Computed values

ferroelectric orthorhombic (Pca2_1) HfO$_2$ with 1.56% uncompensated oxygen vacancies (per O site), stress-free, Hf32O63 cell, uniform polarization reversal with the polar and spacer layers swapping roles by LDA (remark: the same calculation in r2SCAN+rVV10 missed its lab check; another path to the same state is lower; real films switch at far lower fields) → forward intrinsic coercive field (maximum-slope estimate from the switching path) 23.0 MV/cm, backward-switching intrinsic E$_c$, from the steepest gradient of the energy–polarization path 22.3 MV/cm
polar orthorhombic (Pca21) ZrO2 with Yb on 6.25% of the cation sites and compensating vacancies on 1.56% of the O sites, stress-free, one quasi-random Zr30Yb2O63 cell, uniform polarization reversal with the polar and spacer layers swapping roles by r2SCAN (remark: the same calculation in r2SCAN+rVV10 missed its lab check; real films switch at far lower fields) → forward intrinsic coercive field (maximum-slope estimate from the switching path) 7.5 MV/cm, backward-switching intrinsic E$_c$, from the steepest gradient of the energy–polarization path 6.1 MV/cm
polar orthorhombic (space group No. 29) Hf$_{0.5}$Zr$_{0.5}$O$_2$ co-substituted with Y (3.12% of cation sites) and Sc (3.12% of cation sites) plus compensating O-site vacancies (1.56% of O sites), stress-free, one quasi-random Hf15Zr15YScO63 cell, uniform polarization reversal through the tetragonal structure by LDA (remark: the same calculation in r2SCAN+rVV10 missed its lab check; real films switch at far lower fields) → forward intrinsic coercive field (maximum-slope estimate from the switching path) 10.5 MV/cm, backward-switching intrinsic E$_c$, from the steepest gradient of the energy–polarization path 10.1 MV/cm
Hf$_{0.5}$Zr$_{0.5}$O$_2$:(Gd,Ta) in the polar Pca2₁ phase, on 12.5% and 12.5% of cation sites respectively, stress-free, one quasi-random Hf12Zr12Gd4Ta4O64 cell, uniform polarization reversal with oxygen crossing the cation planes, through Pbcm by PBEsol (remark: the same calculation in r2SCAN+rVV10 missed its lab check; real films switch at far lower fields) → forward intrinsic coercive field (maximum-slope estimate from the switching path) 15.7 MV/cm, backward-switching intrinsic E$_c$, from the steepest gradient of the energy–polarization path 16.5 MV/cm
wz-GaN with Zr and compensating vacancies on 6.25% and 2.08% of the cation lattice sites, respectively, stress-free, one quasi-random Ga44Zr3N48 cell, uniform polarization reversal through the layered hexagonal structure by r2SCAN (remark: the same calculation in r2SCAN+rVV10 missed its lab check; real films switch at far lower fields) → forward intrinsic coercive field (maximum-slope estimate from the switching path) 31.4 MV/cm, backward-switching intrinsic E$_c$, from the steepest gradient of the energy–polarization path 31.2 MV/cm
vacancy-compensated Al-doped Pca2₁ ZrO$_2$, Al on 6.25% of cation sites and vacancies on 1.56% of O sites, (001) film at -1% biaxial strain, one quasi-random Zr30Al2O63 cell, uniform polarization reversal with oxygen crossing the cation planes, through Pbcm by r²SCAN+rVV10 (remark: this method missed its lab check; real films switch at far lower fields) → forward intrinsic coercive field (maximum-slope estimate from the switching path) 16.1 MV/cm, backward-switching intrinsic E$_c$, from the steepest gradient of the energy–polarization path 11.6 MV/cm
Y,F-codoped polar orthorhombic ZrO$_2$ (Pca2₁) with Y on 3.12% of cation sites and F on 1.56% of anion sites, stress-free, one quasi-random Zr31YO63F cell, uniform polarization reversal with oxygen crossing the cation planes, through Pbcm by LDA (remark: the same calculation in r2SCAN+rVV10 missed its lab check; real films switch at far lower fields) → forward intrinsic coercive field (maximum-slope estimate from the switching path) 14.3 MV/cm, backward-switching intrinsic E$_c$, from the steepest gradient of the energy–polarization path 14.3 MV/cm
indium-doped wurtzite AlN (8.33% of cation sites) with dopants filling consecutive basal planes in turn, stress-free, Al44In4N48 cell, uniform polarization reversal through the layered hexagonal structure by LDA (remark: the same calculation in r2SCAN+rVV10 missed its lab check; real films switch at far lower fields) → forward intrinsic coercive field (maximum-slope estimate from the switching path) 31.0 MV/cm, backward-switching intrinsic E$_c$, from the steepest gradient of the energy–polarization path 31.0 MV/cm